Computed values

Crystal & Symmetry & System & Method & Intragrain lattice thermal conductivity along a for a grain size of 100 nm [W/(m·K)] & κL along b in a single 100 nm grain [W/(m·K)] & Grain-interior phonon thermal conductivity parallel to c at 100 nm grain size [W/(m·K)] \\
\hline
monoclinic As2 Cs2 Ga2 O1 & C2/m & at a temperature of 300 K & r2SCAN+rVV10 & 2.3 & 2.2 & 1.2 \\